First-principles data

[r2SCAN with HSE06's shift] melt-quenched amorphous YHfOxNy (Y:Hf = 55:45, O:N = 73:27) (remark: a learned potential made the glass): calculated Tauc gap energy ET = 3.77 eV, n(633 nm) = 2.214
[a learned potential] melt-quenched amorphous SiTaYOxNy (Si:Ta:Y = 72:17:11, O:N = 70:30): ρ = 3.866 g/cc, number density = 73.19 atoms/nm³, ⟨CN_cation⟩ = 4.445
[r2SCAN+D3] melt-quenched amorphous Sb–Te (25 at.% Sb and 75 at.% Te) (remark: a learned potential made the glass): ΔE_form = 0.0294 eV/atom
[r2SCAN with HSE06's shift] amorphous Sn44In39Zn17 oxide (remark: a learned potential made the glass): n(633 nm) = 2.104
[r2SCAN+rVV10] melt-quenched amorphous Ge0.11Sb0.14Te0.5S0.25 (remark: a learned potential made the glass): ρ = 4.921 g/cc, E = 19.3 GPa, average coordination number = 2.47, mean bond distance = 2.619 Å, per-atom formation energy = -0.0496 eV/atom
[r2SCAN+rVV10] melt-quenched amorphous Si0.59B0.24Al0.17O1.795 (remark: a learned potential made the glass): ρ = 2.163 g/cc, E = 57.3 GPa, ⟨CN_cation⟩ = 3.77, mean bond distance = 1.593 Å, per-atom formation energy = -2.88 eV/atom
[r2SCAN meta-GGA] a-Ni0.6Co0.23B0.17 (remark: a learned potential made the glass): ρ = 8.483 g/cc, average coordination number = 11.9, mean bond distance = 2.397 Å, per-atom formation energy = 0.000699 eV/atom
[r2SCAN+D3] melt-quenched amorphous Ge0.19Sb0.07Se0.34S0.4 (remark: a learned potential made the glass): ΔE_form = -0.153 eV/atom
[r2SCAN meta-GGA] melt-quenched amorphous Ge0.29Si0.33Se0.38 (remark: a learned potential made the glass): dielectric constant κ (static) = 12.2
[r2SCAN with HSE06's shift] melt-quenched amorphous SiSrOxNy (Si:Sr = 78:22, O:N = 41:59) (remark: a learned potential made the glass): calculated Tauc gap energy ET = 4.57 eV, n(633 nm) = 1.816
[r2SCAN+rVV10] melt-quenched amorphous Sn0.15Ge0.17Te0.53S0.15 (remark: a learned potential made the glass): ρ = 5.269 g/cc, E = 22.9 GPa, average coordination number = 2.75, mean bond distance = 2.720 Å, per-atom formation energy = -0.0758 eV/atom
[r2SCAN with HSE06's shift] amorphous Al54Hf26Si12Y8 oxide (remark: a learned potential made the glass): calculated Tauc gap energy ET = 5.88 eV, n(633 nm) = 1.816
[r2SCAN+rVV10] melt-quenched amorphous Hf0.45La0.39Zr0.16O1.805 (remark: a learned potential made the glass): ρ = 7.449 g/cc, E = 118 GPa, ⟨CN_cation⟩ = 6.54, mean bond distance = 2.273 Å, per-atom formation energy = -3.75 eV/atom
[r2SCAN with HSE06's shift] amorphous Zn74Ga20W6 oxide (remark: a learned potential made the glass): n(633 nm) = 2.003
[r2SCAN meta-GGA] amorphous Ti32Hf28Lu28Y12 oxide (remark: a learned potential made the glass): dielectric constant κ (static) = 20.4
[r2SCAN meta-GGA] amorphous 50BaO–50HfO2 (mol%) (remark: a learned potential made the glass): dielectric constant κ (static) = 15.2